DFT results

DFT (r2SCAN) run on Ti (P6_3/mmc, hexagonal), Al solute atom at an Ti lattice site near the I2 SF on (0001) (remark: this method missed its lab check; this method probably overstates the magnetism) finished: change in the fault energy per 1% of sites (estimated for a dilute random solution) = -16.1 mJ/m²